Computed values

When TiI4 adsorbed on the CH3-precovered Al-terminated Al3Ti(110) surface (7.1 CH3/nm²) (surface cell area 1.4 nm²) is calculated with RPBE//rev-vdW-DF2 (remark: the layer has a lower arrangement that the search missed; the search may have missed a lower arrangement of the layer; the layer is metastable; a rough estimate, and no saddle; the path's top lies elsewhere), the energy to press the molecule through the layer, relative to the gas is 4.09 eV.
We ran r2SCAN+rVV10//rev-vdW-DF2 on a TiCl4 surface species on the silicon termination of C54-TiSi2(111) with CH3 preadsorbed at an areal density of 8.8 nm⁻² (surface cell area 1.36 nm²) (remark: may include a further rebuilding of the surface; a rough estimate, and no saddle; the path's top lies elsewhere) and found that its energy to press the molecule through the layer, relative to the gas is 0.49 eV.
We ran rev-vdW-DF2 on Rh(CH2CHCH2)(CO)2 on MnP-type RhSi(011) (axes b < a < c), Si termination, precovered with 7.6 I per nm² (surface cell area 1.58 nm²) (remark: a rough estimate, and no saddle; the path's top lies elsewhere) and found that its energy to press the molecule through the layer, relative to the gas is 1.38 eV.
We ran r2SCAN+rVV10//rev-vdW-DF2 on Si3H8 adsorbed on Si-terminated NbSi2(10-12) precovered with 9.1 Cl per nm² (1.53 nm² cell) (remark: the layer has a lower arrangement that the search missed; the search may have missed a lower arrangement of the layer; may include a further rebuilding of the surface; a rough estimate, and no saddle) and found that its energy to press the molecule through the layer, relative to the gas is 1.51 eV.
We ran optB88-vdW//rev-vdW-DF2 on SiH3CH3 adsorbed on Si-terminated Mo3Si(110) precovered with 7.4 Br per nm² (1.35 nm² cell) (remark: a rough estimate, and no saddle) and found that its energy to press the molecule through the layer, relative to the gas is 0.69 eV.
When N2O adsorbed on Ir(111) precovered with 7.8 Cl per nm² (1.03 nm² cell) is calculated with r2SCAN+rVV10//rev-vdW-DF2 (remark: the search may have missed a lower arrangement of the layer; a rough estimate, and no saddle), the energy to press the molecule through the layer, relative to the gas is 0.10 eV.
We ran rev-vdW-DF2 on Mo((CH3)3CN)2(N(CH3)2)2 adsorbed on Mo(110) precovered with 2.3 (CH3)3CN per nm² (1.75 nm² cell) (remark: a rough estimate, and no saddle; the path's top lies elsewhere) and found that its energy to press the molecule through the layer, relative to the gas is 0.58 eV.
We ran r2SCAN+rVV10//rev-vdW-DF2 on SiH3CH3 adsorbed on Ni-terminated δ-Ni2Si(100) (axes b < a < c) precovered with 7.6 CH3 per nm² (1.05 nm² cell) (remark: a rough estimate, and no saddle) and found that its energy to press the molecule through the layer, relative to the gas is 0.68 eV.